Simulation summary

titanium atom replacing iridium at the Σ3 [1-10](112) symmetric tilt grain boundary in IrAl of CsCl type, substituted for the most compressed Ir atom, one solute atom per 0.88 nm² of grain boundary by DFT (r2SCAN) (remark: not checked against measurements) → energy change on moving the solute from a substitutional site in bulk IrAl to the segregation site -0.03 eV
amorphous Ga-Zn oxide (Ga:Zn = 1:1), Zn atom (with a share of the trapped electrons; neighbours O at 1.85 and 2.19 Å; nearest metal Ga at 2.41 Å; 3.82 Å from the defect) at interstitial H (charge -1; as a hydroxyl; nearest metals Zn at 2.4 Å, Ga at 2.5 Å, Ga at 2.6 Å, Zn at 2.7 Å and Ga at 3.0 Å) by r2SCAN ΔSCF (remark: not checked against measurements; a learned potential made the glass; metals trap two of the electrons; includes a lasting rearrangement of the glass; without the cell's charged background, about 0.2 eV higher per unit of positive charge) → Zn 2p core-level binding energy shift relative to the Zn average in the defect-free film 0.22 eV
bare MgO(100), reaction Mg* + 2 HCl(g) + CH3CN(g) → Mg vacancy holding 2 H + MgCl2(CH3CN)(g) at a top Mg atom (originally bonded to 5 O), 1.41 nm² cell by ωB97M-V//r2SCAN+rVV10 (remark: not checked against measurements) → overall reaction energy per atom removed 0.00 eV
cubic Cu in Fm-3m, #225, (111) cleavage with S replacing Cu atoms at the fracture plane, S coverage 9.04 atoms nm⁻² or 1 per 2 primitive 1×1 cells, no net cell charge, cleavage through a 2.06 Å interlayer gap by PBEsol on rescaled r2SCAN geometries (remark: not checked against measurements) → relaxed W_sep (total for the two surfaces) 1.476 J/m²
Si(100)-(2×1):Cl with one Cl on each dimer atom, etch step (*Ge)2(*SiCl)SiCl + Cl(g) → (*Ge)(*SiCl)SiCl2 + *Ge• (Cl• breaking the Si-Ge back bond, from the Si side; Ge in place of two of the site's Si neighbours), 1.18 nm² supercell by HSE06-D3(BJ)//r2SCAN+rVV10 with a ωB97M-V cluster correction (remark: r2SCAN+rVV10 missed its lab check on barriers; its electronic state is in doubt; semilocal DFT tends to lower or remove radicals' barriers; the saddle covers only part of the step; the saddle may be that of another motion) → reverse barrier 1.46 eV
GaN, complex formed by gallium-site scandium and nitrogen-site fluorine, total magnetic moment 1 μB for q = +1 and 0 μB for q = 0 by hybrid DFT (HSE06) (remark: one charge is never the lowest (negative U); it has rearranged away from the named sites) → E(+1/0) - E_VBM 2.43 eV, E_CBM - E(+1/0) 0.78 eV
a-GaZnO (Ga:Zn = 5:1), O atom (bonded to 2 Ga and 1 Zn; 3.42 Å from the defect) at an O vacancy (charge 0; the missing O was bonded to 1 Ga and 2 Zn; nearest metals Ga at 1.5 Å, Zn at 1.6 Å, Zn at 2.5 Å, Ga at 3.2 Å and Ga at 3.5 Å) by DFT (r2SCAN) (remark: such values missed their lab check; a learned potential made the glass) → ¹⁷O quadrupole coupling constant (C_Q) 5.52 MHz, quadrupole asymmetry parameter η 0.83
bare Mo(110), O atom (bonded to C and Si, and to Mo of the surface; one of 2 alike) of intact adsorbed SiPh(OMe)3, coverage 0.65 per nm² by r2SCAN+rVV10 → bond length d(O-C) 1.45 Å, bond length d(O-Si) 1.66 Å, O–Mo bond length to the surface 2.27 Å, height along the surface normal, measured from the adsorbate-free slab's topmost heavy atom 2.4 Å
hydroxylated hexagonal La2O3(0001) surface at a coverage of 10.0 OH nm⁻², Cl atom (in Cl5Si2; bonded to Si; accepting an H bond from O; one of 4 alike) of the adsorbed product of the step O-H* + Si2Cl6 → O-Si(SiCl3)Cl2* + HCl (SiCl3 = trichlorosilyl), surface coverage 0.83 nm⁻² by PBEsol ΔSCF on r2SCAN+rVV10 geometries (remark: not checked against measurements; one of several forms of this termination; the surface is metastable, as it has a lower form; the product may have lower forms; a little less sure, as it converged slowly) → Cl 2p3/2 binding energy shift relative to Cl bonded to Si in gas-phase Si2Cl6 -3.34 eV
amorphous In-Ga-Zn oxide (In:Ga:Zn = 1:3:6), Ga atom (bonded to 4 O; 3.87 Å from the defect) at an O vacancy (charge 0; the missing O was bonded to 1 Ga and 2 Zn; nearest metals Zn at 1.3 Å, Ga at 1.6 Å, Ga at 2.8 Å, Zn at 2.9 Å and Zn at 3.4 Å) by LAK on r2SCAN geometries (remark: such values missed their lab check; a learned potential made the glass; the sign means little, as η is near 1) → NQCC C_Q for Ga-71 17.3 MHz
amorphous indium gallium zinc oxide with an atomic ratio of In:Ga:Zn = 2:3:1, O atom (bonded to 2 In and 1 Ga; 3.50 Å from the defect) at interstitial H (charge +1; as a hydroxyl; nearest metals Ga at 2.6 Å, Ga at 2.6 Å, In at 2.7 Å, Zn at 2.8 Å and Ga at 2.8 Å) by DFT (r2SCAN) (remark: such values missed their lab check; a learned potential made the glass; includes a lasting rearrangement of the glass) → ¹⁷O quadrupole coupling constant (C_Q) 5.74 MHz, quadrupole asymmetry parameter η 0.27
gaseous Nb(iPr)Cl4⁺, doublet, cation of: tetrachloro(isopropyl)niobium by ωB97X-D3(BJ) → niobium–carbon distance (centre to ligand) 2.792 Å, niobium–chlorine distance (centre to ligand) 2.214 Å, smallest C–Nb–Cl valence angle 78 deg, largest C–Nb–Cl bond angle 177 deg, minimum bond angle θ(Cl–Nb–Cl) 99 deg, ∠(Cl–Nb–Cl)_max 118 deg
gaseous AlMe2(CF3), name: dimethyl(trifluoromethyl)aluminium by G0W0@ωB97X-D3(BJ)//ωB97X-D3(BJ) (remark: not checked against measurements) → binding energy of the occupied level numbered 8 from the HOMO, degenerate sets counted once 15.1 eV, binding energy of the occupied level numbered 9 from the HOMO, degenerate sets counted once 16.2 eV, binding energy of the occupied level numbered 10 from the HOMO, degenerate sets counted once 18.7 eV, binding energy of the occupied level numbered 11 from the HOMO, degenerate sets counted once 19.2 eV, binding energy of the occupied level numbered 12 from the HOMO, degenerate sets counted once 22.4 eV, binding energy of the occupied level numbered 13 from the HOMO, degenerate sets counted once 22.6 eV
O-covered W(110) (2×1, 0.5 ML, threefold hollows), band of the Hf-Cl stretch of Cl bonded to Hf (one mode per cell) at the reacting site after the step HfCl4 → HfCl3* + Cl*, 1.1 nm² surface cell by DFT (PBEsol) (remark: not checked against measurements; the product may have lower forms) → IR intensity per cell from the dynamic dipole normal to the surface 44 km/mol
amorphous In-Ga oxide (In:Ga = 1:2), Ga atom (bonded to 5 O; to 4 O without the defect; 3.24 Å from the defect) at an O vacancy (charge +2; the missing O was bonded to 1 In and 2 Ga; nearest metals In at 2.4 Å, Ga at 2.5 Å, Ga at 2.6 Å, Ga at 2.8 Å and Ga at 3.2 Å) by LAK on r2SCAN geometries (remark: such values missed their lab check; a learned potential made the glass; includes a lasting rearrangement of the glass) → NQCC C_Q for Ga-71 22.9 MHz
CH2OH adsorbate on Rh(111) predosed with 1.3 hfac per square nanometre, 1.57 nm² cell, hfac: hexafluoroacetylacetonate by RPBE//rev-vdW-DF2 (remark: the same calculation in rev-vdW-DF2 missed its lab check on clean surfaces; the clean surface's cell may differ in width) → adsorption energy difference from the bare surface (positive if weaker) -0.21 eV
SF6 adsorbed on fluorinated rutile SnO2(110), with 4.7 terminal F and 4.7 bridging F per nm², coverage 0.78 per nm², intact by rev-vdW-DF2//r2SCAN+rVV10 (remark: not checked against measurements; depends on the slab's thickness) → adsorption energy, negative when adsorption is favourable -0.19 eV
Mg substituting for In close to the interface between amorphous Al2O3 and bixbyite In2O3(001), in bixbyite In2O3, 3.8 Å from interface 1 by HISS (remark: one site in one model; a metastable level in HSE06; involves a charge at which the stack's own anions bond to each other; the same calculation in HSE06 missed its lab check) → E(+1/0) − EV in bixbyite In2O3 1.73 eV
monoclinic HfO2 in P21/c, #14, complex formed by a hydrogen interstitial defect and hafnium-site calcium, overall spin moment 0 μB when the defect charge is +1, 1 μB when it is 0, metastable arrangement when it is 0 by DD-r2SCAN (remark: one charge is never the lowest (negative U)) → mass-weighted structural difference ΔQ = (Σ mi ΔR_i²)^½ between charge states +1 and 0 6.54 amu^½ Å, largest atom displacement on changing charge state, +1/0 1.01 Å
oxygen vacancy near the a-Al2O3/a-SiO2 interface, 0.9 Å into the amorphous SiO2 from interface 1, total charge 0, reaction: Si-Si + a free H atom → Si• + H-Si, or a bridge of H by DFT (r2SCAN) (remark: one path at one site in one model; not checked against measurements) → reverse barrier 0.39 eV
splitting of chemisorbed PF3 into adsorbed PF2 and a fluorine adatom on Al-terminated NiAl(100) by r2SCAN+rVV10//rev-vdW-DF2 (remark: the same calculation in rev-vdW-DF2 missed its lab check; further bonds break past the saddle) → energy barrier for the surface reaction from the adsorbed initial state 0.10 eV, Ea,app (from the gas-phase reactant) -2.46 eV
clean Al(111), ordered monolayer of the carboxylic acid C12H24O3 (R-COOH → RCOO* + ½ H2, R = 11-hydroxyundecyl), molecular coverage 4.84 nm⁻², 1 per periodic cell by optB88-vdW on rev-vdW-DF2 geometries (remark: not checked against measurements; a thicker slab binds a little more weakly) → reaction energy per molecule relative to the uncoated surface and gas-phase molecules (negative = favorable) -3.22 eV
interstitial O near the interface of orthorhombic HfO2(100) on amorphous SiO2, 4.8 Å into the amorphous SiO2 from interface 1, bonded to 2 Si at charge 0, bonded to 2 Si at charge -2 by TASK (remark: one site in one model; the defect moves or rebonds away from this site; its depth differs with its charge; the same calculation in HSE06 missed its lab check) → E(0/-2) − Ev, orthorhombic HfO2 1.92 eV
chromium atom replacing aluminum at the Σ3 [1-10](111) symmetric tilt grain boundary in RuAl of CsCl type, one solute per 0.62 nm² of boundary area by RPBE (remark: not checked against measurements) → segregation energy at the most stable site, relative to a substitutional site in bulk RuAl (negative = favorable segregation) 0.03 eV